Ga2AsSb [Pmm2], in the unit cell of Al2AsSb
functional: M06-SX
calculated minimum direct band gap: 0.553 eV
lab value: unstrained GaAs0.5Sb0.5 (alloy, F-43m): band gap = 0.81 eV